Simulation summary

With r2SCAN ΔSCF on r2SCAN+rVV10 geometries, we obtain for a C atom (bonded to O and 2 C) of intact adsorbed acetylacetone (enol) on clean (10-10) surface of GaN (adsorbate coverage of 1.01 per nm²) (remark: its lab check passed, but had no case like this; at best metastable, as a reacted form is lower; less sure, as electrons probably drifted into a level that the hole pulls down) an EB(C 1s) (adsorbate-free surface E_vac = 0, calibrated to one experimental line) of 291.87 eV.
Calculations on a free-standing ZrO2 slab (parent phase: monoclinic P21/c, orientation: (001), cation layers: 6) (2×1, bare, 1 Si for Zr per cell (54 Å²), dopants in the middle layers of the film) with r2SCAN+rVV10 (remark: not checked against measurements; the doped film is only metastable) yield a dopant-induced mean bond-vector change of cation layer 1 (counted from each surface and averaged over both faces) of 0.15 Å, a dopant-induced mean bond-vector change of cation layer 2 (counted from each surface and averaged over both faces) of 0.24 Å and a dopant-induced mean bond-vector change of cation layer 3 (counted from each surface and averaged over both faces) of 0.33 Å.
Calculations on H_i near the a-HfO2/a-SiO2 interface (0.8 Å deep in the amorphous HfO2 measured from interface #1, number of bonds: 1 to O for charge +1 e, 2 to Hf for charge -1 e) with hybrid DFT (HSE06) (remark: one site in one model; this method missed its lab check) yield a (+1/-1) charge transition level above the VBM of amorphous HfO2 of 3.65 eV, an E_CBM(a-HfO2) − ε(+1/-1) of 1.90 eV, a (+1/-1) charge transition level above the VBM of amorphous SiO2 of 4.48 eV and an E_CBM(a-SiO2) − ε(+1/-1) of 3.00 eV.
Calculations on an In atom (bonded to 5 O at 2.08 to 2.17 Å; 5.2 Å from the defect's centre; 1.2 Å into the amorphous InGaZnO4 from the interface) at an O vacancy with added H (charge +3; 2.4 Å into the amorphous InGaZnO4 from the interface) in a stack of amorphous InGaZnO4 with an amorphous SiO2 overlayer (model #2) with HSE06 ΔSCF (remark: atoms' shifts narrowly missed their lab check; one small model of the interface; includes a wider rearrangement of the stack; an unsure alignment; atoms move off their sites; the passivant doesn't stay bonded at the defect) yield a change in the same atom's In 3d binding energy on introducing the defect of 0.34 eV.
With DFT (PBEsol), we obtain for the band of the umbrella of CH3 bonded to N (mixed with the antisymmetric deformation of CH3 bonded to N; 8 modes per cell) at the reacting site after the step Hf(NMe2)4 → Hf(NMe2)3* + NMe2* on clean Ge(100)-p(2×2) with buckled dimers (computational cell 1.3 nm² in area) (remark: another conformer than in r2SCAN+rVV10; the product may have lower forms) a mean harmonic wavenumber weighted by IR intensity of 1353 cm-1.
Calculations on S substituting for Si at the coincidence interface of Si-terminated NiSi2(111) with Ta-terminated WC-type TaN(0001) (one solute atom per 0.88 nm², matched at 7:12 surface cells, rotated by 10.9°, TaN strained by -1% and -1%) with DFT (r2SCAN) (remark: this method missed its lab check; an idealized interface, with no sites tried inside the TaN; the host has moments that may be an artifact; the conductor would break within itself first) yield a solute-induced change in the work of separation per solute atom in the Rice-Wang model, solute on the TaN side after fracture (negative = embrittling) of -3.35 eV and a change in work of separation per unit area, solute on the TaN fracture surface of -0.61 J m⁻².
Calculations on RuOF4 + AlH(CH3)2 → RuH(O)F3 + Al(CH3)2F (gas-phase ligand exchange) with CCSD(T)//ωB97X-D3(BJ) (remark: not checked against measurements; a species has a lower, rearranged form) yield a H(products) − H(reactants) at 298 K of -241.4 kJ mol⁻¹.
Calculations on Si3Ge (P-4m2) with Pb on 1.04% of the Si sites (3.8×10²⁰ cm⁻³) (ordered alloy, periodic array of neutral dopants, site beside 2 Si and 2 Ge, at the undoped r2SCAN lattice, site symmetry mm2, no spin-orbit coupling) with TASK on r2SCAN geometries (remark: not checked against measurements; another form is close in energy, and other methods may prefer it) yield a scattering potential of the dopant for conduction electrons (product of cell volume and r.m.s. matrix element, wave vector change 0.57 Å⁻¹, 0.21 eV from the band edge) of 51 eV Å³.